Computed values

[HSE06 on r2SCAN geometries] amorphous Ga-Zn oxide (Ga:Zn = 1:5), Zn atom (bonded to 4 O; 2.89 Å from the defect) at interstitial H (charge -1; as H on metal; nearest metals Zn at 1.8 Å, Zn at 1.8 Å, Zn at 2.6 Å, Zn at 2.8 Å and Zn at 2.8 Å) (remark: such values missed their lab check; a learned potential made the glass; usually not the lowest form at this charge): quadrupole coupling C_Q of ⁶⁷Zn = 19.6 MHz